{"formula": "orthorhombic NbAu3Te2Se2", "sg": "Cmm2, orthorhombic", "xc": "r2SCAN+rVV10 and r2SCAN", "position of the strongest Raman peak [cm^-1]": 180, "area fraction of the most intense Raman line in per cent": 31, "Raman scattering efficiency of the most intense mode [×10⁻⁹ per cm per sr]": 5600, "combined scattering efficiency of all Raman-active modes [×10⁻⁹ per cm per sr]": 18000, "⟨ε∞⟩": 9.12}
{"formula": "tetragonal AlIn2As3", "sg": "I-4m2, tetragonal", "xc": "r2SCAN+rVV10 and r2SCAN", "position of the strongest Raman peak [cm^-1]": 78, "area fraction of the most intense Raman line in per cent": 22, "Raman scattering efficiency of the most intense mode [×10⁻⁹ per cm per sr]": 1500, "combined scattering efficiency of all Raman-active modes [×10⁻⁹ per cm per sr]": 6700, "⟨ε∞⟩": 10.56}
{"formula": "clinopyroxene CaZnGe2O6", "sg": "C2/c", "xc": "r2SCAN", "position of the strongest Raman peak [cm^-1]": 834, "area fraction of the most intense Raman line in per cent": 37, "Raman scattering efficiency of the most intense mode [×10⁻⁹ per cm per sr]": 170, "combined scattering efficiency of all Raman-active modes [×10⁻⁹ per cm per sr]": 470, "⟨ε∞⟩": 3.48}
{"formula": "ekanite (ThCa2Si8O20)", "xc": "r2SCAN", "position of the strongest Raman peak [cm^-1]": 1117, "area fraction of the most intense Raman line in per cent": 12, "Raman scattering efficiency of the most intense mode [×10⁻⁹ per cm per sr]": 11, "combined scattering efficiency of all Raman-active modes [×10⁻⁹ per cm per sr]": 88, "⟨ε∞⟩": 2.63}
{"formula": "hexagonal Al5C3N", "sg": "P6_3/mmc, hexagonal", "xc": "r2SCAN", "position of the strongest Raman peak [cm^-1]": 858, "area fraction of the most intense Raman line in per cent": 53, "Raman scattering efficiency of the most intense mode [×10⁻⁹ per cm per sr]": 390, "combined scattering efficiency of all Raman-active modes [×10⁻⁹ per cm per sr]": 750, "⟨ε∞⟩": 6.52}
{"formula": "orthorhombic Sr3As4", "sg": "Fdd2, orthorhombic", "xc": "r2SCAN+rVV10 and r2SCAN", "position of the strongest Raman peak [cm^-1]": 188, "area fraction of the most intense Raman line in per cent": 26, "Raman scattering efficiency of the most intense mode [×10⁻⁹ per cm per sr]": 15000, "combined scattering efficiency of all Raman-active modes [×10⁻⁹ per cm per sr]": 56000, "⟨ε∞⟩": 9.70}
{"formula": "Rb2PbO3", "sg": "Cmc21", "xc": "r2SCAN", "position of the strongest Raman peak [cm^-1]": 595, "area fraction of the most intense Raman line in per cent": 30, "Raman scattering efficiency of the most intense mode [×10⁻⁹ per cm per sr]": 310, "combined scattering efficiency of all Raman-active modes [×10⁻⁹ per cm per sr]": 1000, "⟨ε∞⟩": 3.45}
{"formula": "Cu3VSe4", "sg": "P-43m", "xc": "r2SCAN", "position of the strongest Raman peak [cm^-1]": 231, "area fraction of the most intense Raman line in per cent": 59, "Raman scattering efficiency of the most intense mode [×10⁻⁹ per cm per sr]": 5700, "combined scattering efficiency of all Raman-active modes [×10⁻⁹ per cm per sr]": 9800, "⟨ε∞⟩": 7.73}
{"formula": "tetragonal ZrGeO4 (zirconium germanate)", "sg": "I4_1/amd, tetragonal", "xc": "r2SCAN", "position of the strongest Raman peak [cm^-1]": 379, "area fraction of the most intense Raman line in per cent": 26, "Raman scattering efficiency of the most intense mode [×10⁻⁹ per cm per sr]": 160, "combined scattering efficiency of all Raman-active modes [×10⁻⁹ per cm per sr]": 610, "⟨ε∞⟩": 4.16}
{"formula": "beta-bismuth niobate", "xc": "r2SCAN", "position of the strongest Raman peak [cm^-1]": 686, "area fraction of the most intense Raman line in per cent": 15, "Raman scattering efficiency of the most intense mode [×10⁻⁹ per cm per sr]": 940, "combined scattering efficiency of all Raman-active modes [×10⁻⁹ per cm per sr]": 6400, "⟨ε∞⟩": 5.74}
{"formula": "orthorhombic GeF2 (germanium difluoride)", "sg": "P2_12_12_1, orthorhombic", "xc": "r2SCAN+rVV10 and r2SCAN", "position of the strongest Raman peak [cm^-1]": 462, "area fraction of the most intense Raman line in per cent": 28, "Raman scattering efficiency of the most intense mode [×10⁻⁹ per cm per sr]": 90, "combined scattering efficiency of all Raman-active modes [×10⁻⁹ per cm per sr]": 320, "⟨ε∞⟩": 3.04}
{"formula": "orthorhombic Bi2MgBa2", "sg": "Cmc2_1, orthorhombic", "xc": "r2SCAN+rVV10 and r2SCAN", "position of the strongest Raman peak [cm^-1]": 93, "area fraction of the most intense Raman line in per cent": 17, "Raman scattering efficiency of the most intense mode [×10⁻⁹ per cm per sr]": 1600, "combined scattering efficiency of all Raman-active modes [×10⁻⁹ per cm per sr]": 9500, "⟨ε∞⟩": 10.08}
{"formula": "orthorhombic Nd4O4Se3", "sg": "Amm2, orthorhombic", "xc": "r2SCAN", "position of the strongest Raman peak [cm^-1]": 215, "area fraction of the most intense Raman line in per cent": 76, "Raman scattering efficiency of the most intense mode [×10⁻⁹ per cm per sr]": 160000, "combined scattering efficiency of all Raman-active modes [×10⁻⁹ per cm per sr]": 220000, "⟨ε∞⟩": 7.30}
{"formula": "hexagonal Y3WO9B", "sg": "P6_3, hexagonal", "xc": "r2SCAN", "position of the strongest Raman peak [cm^-1]": 837, "area fraction of the most intense Raman line in per cent": 23, "Raman scattering efficiency of the most intense mode [×10⁻⁹ per cm per sr]": 110, "combined scattering efficiency of all Raman-active modes [×10⁻⁹ per cm per sr]": 480, "⟨ε∞⟩": 4.09}
{"formula": "hexagonal Ir3YB2", "sg": "P6/mmm, hexagonal", "xc": "r2SCAN", "position of the strongest Raman peak [cm^-1]": 537}
{"formula": "La3Si6N11", "sg": "P4bm", "xc": "r2SCAN", "position of the strongest Raman peak [cm^-1]": 174, "area fraction of the most intense Raman line in per cent": 21, "Raman scattering efficiency of the most intense mode [×10⁻⁹ per cm per sr]": 93, "combined scattering efficiency of all Raman-active modes [×10⁻⁹ per cm per sr]": 430, "⟨ε∞⟩": 5.12}
{"formula": "tetragonal SnTiZrO6", "sg": "P4_2nm, tetragonal", "xc": "r2SCAN", "position of the strongest Raman peak [cm^-1]": 425, "area fraction of the most intense Raman line in per cent": 29, "Raman scattering efficiency of the most intense mode [×10⁻⁹ per cm per sr]": 260, "combined scattering efficiency of all Raman-active modes [×10⁻⁹ per cm per sr]": 880, "⟨ε∞⟩": 5.07}
{"formula": "hexagonal LaSeF (lanthanum fluoride selenide)", "sg": "P6_3/mmc, hexagonal", "xc": "r2SCAN", "position of the strongest Raman peak [cm^-1]": 78, "area fraction of the most intense Raman line in per cent": 94, "Raman scattering efficiency of the most intense mode [×10⁻⁹ per cm per sr]": 560, "combined scattering efficiency of all Raman-active modes [×10⁻⁹ per cm per sr]": 600, "⟨ε∞⟩": 5.78}
{"formula": "orthorhombic LiB6C", "sg": "Amm2, orthorhombic", "xc": "r2SCAN", "position of the strongest Raman peak [cm^-1]": 1501, "area fraction of the most intense Raman line in per cent": 50, "Raman scattering efficiency of the most intense mode [×10⁻⁹ per cm per sr]": 3000, "combined scattering efficiency of all Raman-active modes [×10⁻⁹ per cm per sr]": 6100, "⟨ε∞⟩": 7.10}
{"formula": "ZB indium arsenide", "xc": "r2SCAN+rVV10 and r2SCAN", "position of the strongest Raman peak [cm^-1]": 214}
{"formula": "Mg2Sn2As3P", "sg": "C2", "xc": "r2SCAN+rVV10 and r2SCAN", "position of the strongest Raman peak [cm^-1]": 192, "area fraction of the most intense Raman line in per cent": 28, "Raman scattering efficiency of the most intense mode [×10⁻⁹ per cm per sr]": 2700, "combined scattering efficiency of all Raman-active modes [×10⁻⁹ per cm per sr]": 9600, "⟨ε∞⟩": 9.22}
{"formula": "hexagonal Ir3ThB2", "sg": "P6/mmm, hexagonal", "xc": "r2SCAN", "position of the strongest Raman peak [cm^-1]": 513}
{"formula": "cubic Ca8N4Se", "sg": "F-43m, cubic", "xc": "r2SCAN", "position of the strongest Raman peak [cm^-1]": 332, "area fraction of the most intense Raman line in per cent": 34, "Raman scattering efficiency of the most intense mode [×10⁻⁹ per cm per sr]": 7900, "combined scattering efficiency of all Raman-active modes [×10⁻⁹ per cm per sr]": 23000, "⟨ε∞⟩": 7.85}
{"formula": "orthorhombic GaZnON", "sg": "Pmc2_1, orthorhombic", "xc": "r2SCAN", "position of the strongest Raman peak [cm^-1]": 637, "area fraction of the most intense Raman line in per cent": 35, "Raman scattering efficiency of the most intense mode [×10⁻⁹ per cm per sr]": 120, "combined scattering efficiency of all Raman-active modes [×10⁻⁹ per cm per sr]": 340, "⟨ε∞⟩": 4.93}
{"formula": "SbSe2", "sg": "C2/m", "xc": "r2SCAN+rVV10 and r2SCAN", "position of the strongest Raman peak [cm^-1]": 216, "area fraction of the most intense Raman line in per cent": 54, "Raman scattering efficiency of the most intense mode [×10⁻⁹ per cm per sr]": 21000, "combined scattering efficiency of all Raman-active modes [×10⁻⁹ per cm per sr]": 39000, "⟨ε∞⟩": 12.00}
{"formula": "Cu3PS4", "sg": "I-42m", "xc": "r2SCAN", "position of the strongest Raman peak [cm^-1]": 361, "area fraction of the most intense Raman line in per cent": 50, "Raman scattering efficiency of the most intense mode [×10⁻⁹ per cm per sr]": 23000, "combined scattering efficiency of all Raman-active modes [×10⁻⁹ per cm per sr]": 46000, "⟨ε∞⟩": 9.10}
{"formula": "trigonal Bi4PbTe7", "sg": "P-3m1, trigonal", "xc": "r2SCAN+rVV10 and r2SCAN", "position of the strongest Raman peak [cm^-1]": 109, "area fraction of the most intense Raman line in per cent": 49, "Raman scattering efficiency of the most intense mode [×10⁻⁹ per cm per sr]": 460000, "combined scattering efficiency of all Raman-active modes [×10⁻⁹ per cm per sr]": 930000, "⟨ε∞⟩": 24.23}
{"formula": "monoclinic BiVO4 (bismuth vanadate)", "sg": "C2, monoclinic", "xc": "r2SCAN", "position of the strongest Raman peak [cm^-1]": 408, "area fraction of the most intense Raman line in per cent": 28, "Raman scattering efficiency of the most intense mode [×10⁻⁹ per cm per sr]": 490, "combined scattering efficiency of all Raman-active modes [×10⁻⁹ per cm per sr]": 1700, "⟨ε∞⟩": 4.53}
{"formula": "Ba2Sc2O5", "sg": "Pbam", "xc": "r2SCAN", "position of the strongest Raman peak [cm^-1]": 559, "area fraction of the most intense Raman line in per cent": 21, "Raman scattering efficiency of the most intense mode [×10⁻⁹ per cm per sr]": 99, "combined scattering efficiency of all Raman-active modes [×10⁻⁹ per cm per sr]": 470, "⟨ε∞⟩": 4.10}
{"formula": "Sr10O(PO4)6", "sg": "P3", "xc": "r2SCAN", "position of the strongest Raman peak [cm^-1]": 946, "area fraction of the most intense Raman line in per cent": 17, "Raman scattering efficiency of the most intense mode [×10⁻⁹ per cm per sr]": 28, "combined scattering efficiency of all Raman-active modes [×10⁻⁹ per cm per sr]": 170, "⟨ε∞⟩": 2.78}
{"formula": "triclinic Mo2CuBiO8", "sg": "P1, triclinic", "xc": "r2SCAN", "position of the strongest Raman peak [cm^-1]": 772, "area fraction of the most intense Raman line in per cent": 22, "Raman scattering efficiency of the most intense mode [×10⁻⁹ per cm per sr]": 6700, "combined scattering efficiency of all Raman-active modes [×10⁻⁹ per cm per sr]": 30000, "⟨ε∞⟩": 7.38}
{"formula": "Cu4ZrSe4", "sg": "I-42m", "xc": "r2SCAN", "position of the strongest Raman peak [cm^-1]": 251, "area fraction of the most intense Raman line in per cent": 43, "Raman scattering efficiency of the most intense mode [×10⁻⁹ per cm per sr]": 5600, "combined scattering efficiency of all Raman-active modes [×10⁻⁹ per cm per sr]": 13000, "⟨ε∞⟩": 8.63}